1. thermal ALD of NiSi on Ni/Si-terminated NiSi(111) from Ni(dmap)2, then Si2Cl6, then H2, doses: 10 Pa for 2 s then 100 Pa for 10 s then 100 Pa for 10 s, with 5 s purges, dmap: 1-dimethylamino-2-propoxide: a mean-field microkinetic model on RPBE//rev-vdW-DF2 (worse than guessing on published processes) (remark: this model missed its lab check; the precursor already loosens a ligand as it lands; the model has no sink for the precursor's carbon, so any that stays limits growth; saturation is unsure, as dense layers rebuild the surface; no growth of NiSi; that may be false, as this functional puts deposition too far uphill; not yet steady; deposition starts late, within 200 more cycles) net Ni GPC at 400 °C 0.0077 atoms/nm², net Si GPC at 400 °C 0.00 atoms/nm²
2. thermal ALD of Ni₂Si on Ni-terminated δ-Ni₂Si(100) (b < a < c setting) using a Ni(CO)₄/SiHCl₃/H₂ pulse sequence, doses: 10 Pa for 2 s then 100 Pa for 10 s then 100 Pa for 10 s, with 5 s purges: a mean-field microkinetic model on r2SCAN+rVV10//rev-vdW-DF2 (worse than guessing on published processes) (remark: this model missed its lab check; growth from the precursor alone may be false; the model has no sink for the precursor's carbon, so any that stays limits growth; unlimited, CVD-like growth from an endless supply of gas, off the film's composition, with solid C favoured) net Ni GPC at 100 °C 680 atoms/nm², net Si GPC at 100 °C 0.11 atoms/nm², net Ni GPC at 200 °C 23000 atoms/nm², net Si GPC at 200 °C 1.9 atoms/nm², net Ni GPC at 300 °C 160000 atoms/nm², net Si GPC at 300 °C 25 atoms/nm²
3. thermal NiSi₂ ALD on Si-terminated NiSi₂(111) with the amidinate precursor Ni(Me-amd)2 pulsed before the co-reactant SiH₂Cl₂, doses: 10 Pa for 2 s then 100 Pa for 10 s, with 5 s purges, Me-amd: N,N'-dimethylacetamidinate: a mean-field microkinetic model on r2SCAN+rVV10//rev-vdW-DF2 (worse than guessing on published processes) (remark: this model missed its lab check; growth from the precursor alone may be false; the precursor already loosens a ligand as it lands; the model has no sink for the precursor's carbon, so any that stays limits growth; saturation is unsure, as dense layers rebuild the surface; no growth of NiSi2, with solid C favoured; that may be false, as this functional puts deposition too far uphill) net Ni GPC at 300 °C 0.052 atoms/nm², net Si GPC at 300 °C 0.018 atoms/nm²